α-rhombohedral boron, B vacancy (V$_{B}$), site 18h at 0.14 0.86 0.14 by r²SCAN with HSE06 band edges → (0/−) defect level above the top of the valence band 0.62 eV, (0/−) defect level below the bottom of the conduction band 1.48 eV, (−/2−) defect level above the top of the valence band 1.60 eV, (−/2−) defect level below the bottom of the conduction band 0.50 eV
Cd$_{2}$P$_{6}$O$_{17}$ in P2$_{1}$/c, In dopant on a Cd site (In$_{Cd}$) by DFT-HSE06 (remark: By its imaginary polar vibration the perfect crystal would distort at 0 K, and these numbers are for the undistorted form) → (+/−) defect level above the top of the valence band 4.94 eV, (+/−) defect level below the bottom of the conduction band 1.51 eV
LiTaO$_{3}$ (lithium tantalate) in Pnma, Li self-interstitial (Li$_{i}$) by r²SCAN with HSE06 band edges → (+/0) defect level above the top of the valence band 4.23 eV, (+/0) defect level below the bottom of the conduction band 0.01 eV
GeSi$_{3}$O$_{8}$ in P3$_{2}$21, interstitial H atom (H$_{i}$) by DD-RSH-CAM → (+/−) defect level above the top of the valence band 6.69 eV, (+/−) defect level below the bottom of the conduction band 3.27 eV
Ba$_{3}$AlF$_{9}$ in Pnma, Si dopant on an Al site (Si$_{Al}$) by r²SCAN with HSE06 band edges → (+/−) defect level above the top of the valence band 7.02 eV, (+/−) defect level below the bottom of the conduction band 1.93 eV, (−/3−) defect level above the top of the valence band 7.25 eV, (−/3−) defect level below the bottom of the conduction band 1.70 eV
SrHg2O2Cl2 in P21/c, interstitial H by DFT-HSE06 (remark: further charges may be stable) → (+/0) defect level above the top of the valence band 2.73 eV, (+/0) defect level below the bottom of the conduction band 0.36 eV
4H-SiC in P63mc, Si on C's site next to interstitial N by DFT-r2SCAN (remark: Si_C–N_i can rearrange into a lower defect) → (+/−) defect level above the top of the valence band 1.88 eV
Bi$_{3}$Al$_{5}$O$_{12}$ in Ia$\bar{3}$d, Bi monovacancy (V$_{Bi}$) by r²SCAN with HSE06 band edges (remark: further charges may be stable) → (2−/3−) defect level above the top of the valence band 0.93 eV, (2−/3−) defect level below the bottom of the conduction band 3.44 eV
Cd$_{3}$Se$_{2}$S in Cc, Li dopant on a Cd site (Li$_{Cd}$), site 4a at 0 0.08 0 by r²SCAN+rVV10 with HSE06 band edges → (0/−) defect level above the top of the valence band 0.08 eV, (0/−) defect level below the bottom of the conduction band 1.61 eV
chalcopyrite BeSiAs2 in I-42d, interstitial As by r²SCAN with HSE06 band edges (remark: further charges may be stable) → (+/−) defect level above the top of the valence band 0.92 eV, (+/−) defect level below the bottom of the conduction band 0.73 eV
Cu2MgSiSeS3 in Cm, P on Si's site by r²SCAN with HSE06 band edges → (2−/3−) defect level above the top of the valence band 2.65 eV, (2−/3−) defect level below the bottom of the conduction band 0.04 eV
SrMg$_{3}$TiN$_{4}$ in I4$_{1}$/a, N monovacancy (V$_{N}$), site 16f at 0.08 0.08 0.69 by DFT-HSE06 → (3+/2+) defect level above the top of the valence band 0.65 eV, (3+/2+) defect level below the bottom of the conduction band 2.94 eV, (2+/+) defect level above the top of the valence band 1.29 eV, (2+/+) defect level below the bottom of the conduction band 2.30 eV, (+/0) defect level above the top of the valence band 2.36 eV, (+/0) defect level below the bottom of the conduction band 1.24 eV
ZnTe (zinc telluride) in P6$_{3}$mc, Te monovacancy (V$_{Te}$), site 2b at 1/3 2/3 0.84 by DD-RSH-CAM (remark: further charges may be stable) → (2+/0) defect level above the top of the valence band 0.92 eV, (2+/0) defect level below the bottom of the conduction band 1.89 eV, (0/2−) defect level above the top of the valence band 1.87 eV, (0/2−) defect level below the bottom of the conduction band 0.95 eV
Bi$_{25}$GaO$_{39}$ in P1, Mg dopant on a Ga site (Mg$_{Ga}$) by DFT-HSE06 → (2+/+) defect level above the top of the valence band 0.71 eV, (2+/+) defect level below the bottom of the conduction band 2.72 eV, (+/−) defect level above the top of the valence band 0.74 eV, (+/−) defect level below the bottom of the conduction band 2.68 eV
Li$_{3}$AlN$_{2}$ (lithium aluminum nitride) in Ia$\bar{3}$, Al antisite on the N site (Al$_{N}$), site 24d at 0.22 0 0.25 by DFT-HSE06 (remark: further charges may be stable) → (4+/3+) defect level above the top of the valence band 2.20 eV, (4+/3+) defect level below the bottom of the conduction band 1.95 eV, (3+/0) defect level above the top of the valence band 2.63 eV, (3+/0) defect level below the bottom of the conduction band 1.52 eV, (0/−) defect level above the top of the valence band 3.32 eV, (0/−) defect level below the bottom of the conduction band 0.83 eV
LaCuSe$_{2}$ in P2$_{1}$/c, F dopant on a Se site (F$_{Se}$), site 4e at 0.09 0.72 0.5 by DFT-HSE06 → (+/0) defect level above the top of the valence band 1.71 eV, (+/0) defect level below the bottom of the conduction band 0.02 eV
K2ZrGe2O7 in C2/c, Sb on Ge's site by DFT-HSE06 (remark: further charges may be stable) → (+/−) defect level above the top of the valence band 3.79 eV, (+/−) defect level below the bottom of the conduction band 2.15 eV
rhombohedral Bi2Te3 in R-3m, F on Te's site, site 3a at 0 0 0 by DD-RSH-CAM (remark: further charges may be stable) → (+/−) defect level above the top of the valence band 0.65 eV, (+/−) defect level below the bottom of the conduction band 0.07 eV
Ba$_{2}$CaTe$_{3}$ in P$\bar{3}$m1, N dopant on a Te site (N$_{Te}$), site 2d at 1/3 2/3 0.86 by r²SCAN+rVV10 with HSE06 band edges → (2+/+) defect level above the top of the valence band 0.57 eV, (2+/+) defect level below the bottom of the conduction band 1.61 eV, (+/0) defect level above the top of the valence band 0.59 eV, (+/0) defect level below the bottom of the conduction band 1.59 eV, (0/−) defect level above the top of the valence band 1.03 eV, (0/−) defect level below the bottom of the conduction band 1.15 eV
Bi2W2O9 in Pbcn, Bi on W's site by DD-RSH-CAM → (0/−) defect level above the top of the valence band 1.39 eV, (0/−) defect level below the bottom of the conduction band 2.79 eV
Tb3CuSnS7 in P63, Sn on Tb's site by DD-RSH-CAM (remark: further charges may be stable; 4f levels left out) → (+/−) defect level above the top of the valence band 0.93 eV, (+/−) defect level below the bottom of the conduction band 2.03 eV
Cd5TeS4 in I-4m2, F on S's site, site 4f at 0 0.5 0.05 by r²SCAN+rVV10 with HSE06 band edges (remark: further charges may be stable) → (+/−) defect level above the top of the valence band 1.32 eV, (+/−) defect level below the bottom of the conduction band 0.06 eV
HgZnTe$_{2}$ in P$\bar{4}$m2, Hg monovacancy (V$_{Hg}$) by DFT-HSE06 → (0/2−) defect level above the top of the valence band 0.27 eV, (0/2−) defect level below the bottom of the conduction band 0.70 eV
In$_{2}$Se$_{3}$ (indium(III) selenide) in Cc, Se antisite on the In site (Se$_{In}$), site 4a at 0.03 0.26 0.5 by DFT-HSE06 → (3+/+) defect level above the top of the valence band 0.34 eV, (3+/+) defect level below the bottom of the conduction band 1.15 eV, (+/0) defect level above the top of the valence band 0.38 eV, (+/0) defect level below the bottom of the conduction band 1.10 eV, (0/−) defect level above the top of the valence band 0.50 eV, (0/−) defect level below the bottom of the conduction band 0.98 eV